[DFT-r2SCAN] RuPdAs (space group F4̄3m, No. 216): energy of formation = -0.2 eV/atom
[DFT-r2SCAN] Zr₃NiPt₂Al₃ (space group P6̄2m, No. 189): energy of formation = -1.0 eV/atom
[DFT-r2SCAN] GdMoC₂ (space group Pnma, No. 62): energy of formation = -0.3 eV/atom
[DFT-r2SCAN] CaOsSi (space group P4/nmm): energy of formation = -0.5 eV/atom
[DFT-r2SCAN] GaHf3N2 (space group P63/mmc): energy of formation = -1.4 eV/atom
[r2SCAN+rVV10] C₈H₂₄F₆N₇NiP (space group P1̄, No. 2): energy of formation = -0.6 eV/atom
[DFT-r2SCAN] RhPd4Au (space group C2/m): energy of formation = 0.0 eV/atom
[r2SCAN+rVV10] Na₃NpGe₂Se₆ (space group C2/m, No. 12): energy of formation = -1.0 eV/atom
[DFT-r2SCAN] Bi₂₅VO₄₀ (space group C2, No. 5): energy of formation = -1.4 eV/atom
[DFT-r2SCAN] Sc4Pd5Pt (space group C2/m): energy of formation = -1.0 eV/atom
[r2SCAN+rVV10] BaTeSe (space group Amm2): energy of formation = -1.5 eV/atom
[r2SCAN+rVV10] C₁₄H₁₄N₂O₂S (space group P1̄, No. 2): energy of formation = -0.1 eV/atom
[r2SCAN+U] Rb₂UNbO₆ (space group Fm3̄m, No. 225): energy of formation = -3.0 eV/atom
[DFT-r2SCAN] PtAu₆In (space group Amm2, No. 38): energy of formation = -0.1 eV/atom
[r2SCAN+U+rVV10] V(OH)Cl (space group R3m, No. 160): energy of formation = -1.6 eV/atom
[r2SCAN+rVV10] MgZnTe₂ (space group Pmc2₁, No. 26): energy of formation = -0.8 eV/atom
[DFT-r2SCAN] CaY₃Rh₈ (space group R3m, No. 160): energy of formation = -0.7 eV/atom
[r2SCAN+rVV10] La₂SnAs (space group Cmcm, No. 63): energy of formation = -1.4 eV/atom
[DFT-r2SCAN] CrPt₉Sb₂ (space group P4/mmm, No. 123): energy of formation = -0.2 eV/atom
[DFT-r2SCAN] W₂Ni₂₁B₆ (space group Fm3̄m, No. 225): energy of formation = -0.2 eV/atom
[DFT-r2SCAN] Na₄Pd₃RhO₈ (space group C2/m, No. 12): energy of formation = -1.1 eV/atom
[DFT-r2SCAN] GdRu₂SiP (space group I4mm, No. 107): energy of formation = -1.1 eV/atom
[DFT-r2SCAN] Pd₂AgSn₈ (space group C2/m, No. 12): energy of formation = 0.0 eV/atom
[DFT-r2SCAN] Ta₃MoMn₂ (space group P4/mmm, No. 123): energy of formation = -0.1 eV/atom